[PBEsol] barium calcium mercury antimonide BaCaHgSb2 (#36) (remark: doubtful: the gap is so narrow that the bands may be crossed or inverted): calculated energy band gap = 0.10 eV